{"formula": "hexagonal La2O3", "sg": "P-3m1", "case": "Al on La's site next to a vacancy of O, charge -2, spin 1, on the O site with 4 La at a mean 2.39 Å, about C1 symmetry, nucleus: La with 6 O at 2.38 to 2.85 Å, 3.92 Å from the atom with the most spin", "xc": "DFT-HSE06", "remark": "hardly checked against measurements for such a metal; the ground state is unsure; probably depends on the cell's size; the orbital term is left out, and may be large; the isotropic part lacks core polarization", "principal ¹³⁹La hyperfine value (smallest in size) [MHz]": 27.1, "principal ¹³⁹La hyperfine value (middle in size) [MHz]": 28.6, "principal ¹³⁹La hyperfine value (largest in size) [MHz]": 48.8}